Calculated properties

DFT-r2SCAN gives soluble anhydrite (CaSO4) (P6222, hexagonal) a strongest infrared line of 1102 cm-1, a strongest infrared line's intensity of 1391 km/mol, a total infrared intensity of 3536 km/mol and a highest polar longitudinal frequency of 1231 cm-1.

DFT-r2SCAN predicts that the strontium hafnium zirconium oxide Sr4HfZr3O12 (P-1, triclinic) has a rms displacement along one axis at 0 K (Sr) of 0.041 Å, a rms displacement along one axis at 0 K (Hf) of 0.027 Å, a rms displacement along one axis at 0 K (Zr) of 0.032 Å and a rms displacement along one axis at 0 K (O) of 0.060 Å.

r2SCAN and r2SCAN+rVV10 gives AlO(OH) (Cmc21) (remark: signs depend on the cell's orientation) an electrons' part of the Pockels coefficient (r42) of -0.46 pm/V, an electrons' part of the Pockels coefficient (r23) of -0.47 pm/V, an electrons' part of the Pockels coefficient (r33) of -0.28 pm/V, an electrons' part of the Pockels coefficient (r13) of 0.06 pm/V and an electrons' part of the Pockels coefficient (r51) of 0.05 pm/V.

r2SCAN+rVV10 gives the silver magnesium tin telluride Ag2MgSnTe4 (I-42m, tetragonal) a highest phonon frequency of 260 cm-1, a highest longitudinal phonon frequency at gamma of 260 cm-1, a mean phonon frequency of 115 cm-1, a Debye temperature of the mean phonon frequency of 220 K, a widest phonon gap of 43 cm-1 and a zero point energy of 21.3 meV/atom.

DFT-r2SCAN gives BaLaCuO4 (I4mm) a mean phonon frequency (Ba) of 123 cm-1, a mean phonon frequency (La) of 129 cm-1, a mean phonon frequency (Cu) of 247 cm-1 and a mean phonon frequency (O) of 337 cm-1.

DFT-r2SCAN gives Ba2 Ge1 O10 Si3 (P21, monoclinic) an isochoric specific heat at 298 K of 0.461 J/(g K).

DFT-r2SCAN predicts that BiScTeO6 (P-31c) has a rms displacement at 298 K (Bi, c) of 0.078 Å, a rms displacement at 298 K (Bi, perpendicular to c) of 0.085 Å, a rms displacement at 298 K (Sc, c) of 0.096 Å, a rms displacement at 298 K (Sc, perpendicular to c) of 0.065 Å, a rms displacement at 298 K (Te, c) of 0.067 Å and a rms displacement at 298 K (Te, perpendicular to c) of 0.057 Å.

r2SCAN+SOC predicts that n-type carriers in Bi2 Ge3 O9 (P63/m, hexagonal) has a Seebeck coefficient at 900 K (doping 1e+18 per cm³) of -711 μV/K, a Seebeck coefficient at 900 K (doping 1e+19 per cm³) of -512 μV/K, a Seebeck coefficient at 900 K (doping 1e+20 per cm³) of -316 μV/K and a Seebeck coefficient at 900 K (doping 1e+21 per cm³) of -131 μV/K.